At the r²SCAN on HSE06 geometries level, Hf on Al's site next to Zr on Al's site in wurtzite AlN in P63mc (charge -1, spin 1/2, about Cs symmetry, nucleus: Hf with 5 N at 2.08 to 2.86 Å, part of the defect, 2.78 Å from the atom with the most spin) shows an atomic spin population (Voronoi partitioning) of 0.181 electrons.
At the r²SCAN on HSE06 geometries level, Zr-site Ir in m-zirconium oxide (charge +2, spin 3/2, about C1 symmetry, nucleus: Zr with 7 O at 2.04 to 2.25 Å, 3.23 Å from the atom with the most spin) shows an atomic spin population (Voronoi partitioning) of 0.001 electrons.
At the PBEsol on HSE06 geometries level, Nb on Hf's site next to Si on Hf's site in monoclinic HfO2 in P21/c (charge 0, spin 1/2, about C1 symmetry, nucleus: Hf with 7 O at 2.06 to 2.24 Å, 3.42 Å from the atom with the most spin) shows an atomic spin population (Voronoi partitioning) of 0.011 electrons.
According to PBEsol on HSE06 geometries, the Si–Mg complex (Si_C–Mg_C) in cubic diamond (carbon) (charge +1, spin 1/2, about Cs symmetry, nucleus: Si with 3 C at 1.82 Å and 1 Mg at 2.23 Å, part of the defect, 2.38 Å from the atom with the most spin) (remark: probably depends on the cell's size) has an atomic spin population (Voronoi partitioning) of 0.013 electrons.
According to PBEsol on HSE06 geometries, S on Si's site next to interstitial F in diamond cubic Si in Fd-3m (charge 0, spin 1/2, about Cs symmetry, nucleus: F with 1 Si at 1.62 Å, part of the defect, 3.24 Å from the atom with the most spin) (remark: probably depends on the cell's size; sensitive to the k-mesh) has an atomic spin population (Voronoi partitioning) of 0.016 electrons.
According to PBEsol on HSE06 geometries, the S–O complex (S_P–O_P) in InP (indium(III) phosphide) (charge +1, spin 1/2, about Cs symmetry, nucleus: In with 1 O at 2.31 Å, 2 P at 2.58 Å and 1 S at 2.72 Å, with the most spin) (remark: this charge is never the stable one) has an atomic spin population (Voronoi partitioning) of 0.125 electrons.
According to PBEsol on HSE06 geometries, the Si–N complex (Si_Ge–N_O) in rutile germanium oxide in P4₂/mnm (charge 0, spin 1/2, about C2v symmetry, nucleus: Si with 5 O at 1.80 to 1.81 Å and 1 N at 1.89 Å, part of the defect, 1.89 Å from the atom with the most spin) has an atomic spin population (Voronoi partitioning) of -0.007 electrons.
According to HSE06, Al on Zr's site next to Sc on Hf's site in HfZrO4 in Pc (polar orthorhombic phase, Hf and Zr in alternate (001) planes, charge -1, spin 1/2, about C1 symmetry, nucleus: Hf with 7 O at 2.02 to 2.28 Å, 3.22 Å from the atom with the most spin) (remark: this charge is never the stable one) has an atomic spin population (Voronoi partitioning) of -0.003 electrons and an atomic d spin population ρd (PAW sphere) of -0.002 electrons.
At the PBEsol on HSE06 geometries level, O-site F in zircon (ZrSiO₄) (charge 0, spin 1/2, about Cs symmetry, nucleus: Zr with 7 O at 2.12 to 2.34 Å, with the most spin) (remark: this charge is never the stable one) shows an atomic spin population (Voronoi partitioning) of 0.501 electrons.
At the HSE06 level, Si-site vanadium in sinoite (disilicon dinitride oxide) (charge -1, spin 1, about C1 symmetry, nucleus: Si with 1 O at 1.63 Å and 3 N at 1.68 to 1.74 Å, 3.06 Å from the atom with the most spin) shows an atomic spin population (Voronoi partitioning) of 0.006 electrons, an atomic s spin population ρs (PAW sphere) of 0.003 electrons, a l = 1 component of the spin population in the atom's PAW sphere of 0.004 electrons and an atomic d spin population ρd (PAW sphere) of 0.001 electrons.
At the HSE06 level, As on Ge's site next to a vacancy of Ge in diamond-cubic Ge in Fd-3m (at the measured lattice, charge -2, spin 1/2, about Cs symmetry, nucleus: Ge with 4 Ge at 2.45 to 2.46 Å, 4.28 Å from the atom with the most spin, mean of 2 alike) (remark: probably depends on the cell's size; sensitive to the k-mesh) shows an atomic spin population (Voronoi partitioning) of 0.019 electrons, an atomic s spin population ρs (PAW sphere) of 0.002 electrons and a l = 1 component of the spin population in the atom's PAW sphere of 0.011 electrons.
According to PBEsol on HSE06 geometries, the O–Ga complex (O_C–Ga_Si) in 4H-carborundum in P6₃mc (4H polytype, charge 0, spin 1/2, on the hexagonal site of Si and the quasi-cubic site of C, about C1 symmetry, nucleus: Si with 4 C at 1.88 to 1.90 Å, 2.88 Å from the atom with the most spin) has an atomic spin population (Voronoi partitioning) of 0.034 electrons.
According to r²SCAN on HSE06 geometries, the H–Ti complex (Hᵢ–Ti_Mg) in MgO (magnesia) (charge -1, spin 1, about C3v symmetry, nucleus: Ti with 1 H at 1.69 Å and 6 O at 2.23 to 2.25 Å, part of the defect and with the most spin) has an atomic spin population (Voronoi partitioning) of 1.616 electrons.
According to PBEsol on HSE06 geometries, the Na–C complex (Naᵢ–C_Si) in alpha-quartz silicon dioxide (charge 0, spin 1/2, about C1 symmetry, nucleus: Si with 4 O at 1.61 to 1.62 Å, 2.9 Å from the atom with the most spin) has an atomic spin population (Voronoi partitioning) of 0.023 electrons.
According to PBEsol on HSE06 geometries, the N–Al complex (N_O–Al_Si) in zircon-type hafnium orthosilicate (charge +3, spin 1/2, about C1 symmetry, nucleus: Hf with 8 O at 2.07 to 2.64 Å, 3.44 Å from the atom with the most spin) has an atomic spin population (Voronoi partitioning) of 0.017 electrons.
According to PBEsol on HSE06 geometries, La-site Co in A-lanthanum(III) oxide (charge +3, spin 5/2, about Cs symmetry, nucleus: La with 7 O at 2.34 to 2.72 Å, 3.99 Å from the atom with the most spin, mean of 2 alike) (remark: a lower, rearranged state exists; not a gapped ground state in this method) has an atomic spin population (Voronoi partitioning) of 0.008 electrons.
According to DD-PBE0 on HSE06 geometries, the Si–Mg complex (Si_Ga–Mg_Ga) in monoclinic gallia (charge +1, spin 1/2, on the Ga site with 4 O at a mean 1.84 Å and the Ga site with 6 O at a mean 2.00 Å, about C1 symmetry, nucleus: Mg with 6 O at 2.00 to 2.14 Å, part of the defect, 2.14 Å from the atom with the most spin) has an atomic spin population (Voronoi partitioning) of -0.003 electrons.
At the DD-PBE0 on HSE06 geometries level, the F–Mn complex (Fᵢ–Mn_Ga) in GaN (gallium(III) nitride) (charge +1, spin 1, about Cs symmetry, nucleus: Mn with 1 F at 1.85 Å and 4 N at 1.87 to 1.91 Å, part of the defect and with the most spin) (remark: may be spin-contaminated) shows an atomic spin population (Voronoi partitioning) of 2.533 electrons.
At the DD-PBE0 on HSE06 geometries level, interstitial Co in zinc-blende Si₀.₅Ge₀.₅ (an ordered alloy, charge 0, spin 3/2, about Td symmetry, nucleus: Ge with 4 Si at 2.40 to 2.43 Å and 1 Co at 2.80 Å, 2.8 Å from the atom with the most spin, mean of 6 alike) shows an atomic spin population (Voronoi partitioning) of 0.007 electrons.
At the r²SCAN on HSE06 geometries level, Ga-site Ti in GaP (gallium(III) phosphide) (charge 0, spin 1/2, about D2 symmetry, nucleus: Ga with 4 P at 2.35 to 2.36 Å, 3.89 Å from the atom with the most spin, mean of 4 alike) shows an atomic spin population (Voronoi partitioning) of 0.011 electrons.
According to PBEsol on HSE06 geometries, Sn-site Ni in rutile stannic oxide in P4₂/mnm (charge +1, spin 1/2, about C2v symmetry, nucleus: Sn with 6 O at 2.05 to 2.11 Å, 4.13 Å from the atom with the most spin, mean of 4 alike) has an atomic spin population (Voronoi partitioning) of -0.001 electrons.
At the DD-PBE0 on HSE06 geometries level, the Ti–C complex (Ti_Si–C_Si) in β-trisilicon tetranitride (charge +1, spin 1/2, about C1 symmetry, nucleus: Ti with 4 N at 1.85 to 1.97 Å, part of the defect, 3.33 Å from the atom with the most spin) shows an atomic spin population (Voronoi partitioning) of -0.003 electrons.
At the r²SCAN on HSE06 geometries level, the Cu–N complex (Cuᵢ–N_O) in alpha-aluminium oxide (charge +1, spin 1/2, about C1 symmetry, nucleus: Cu with 1 N at 1.90 Å, 5 O at 1.96 to 2.05 Å and 2 Al at 2.22 to 2.25 Å, part of the defect and with the most spin) shows an atomic spin population (Voronoi partitioning) of 0.559 electrons.
According to r²SCAN on HSE06 geometries, the N–Mg complex (N_O–Mg_Ti) in anatase (titania) (charge 0, spin 1/2, about Cs symmetry, nucleus: Ti with 5 O at 1.77 to 2.06 Å and 1 N at 2.02 Å, 2.02 Å from the atom with the most spin) has an atomic spin population (Voronoi partitioning) of 0.002 electrons.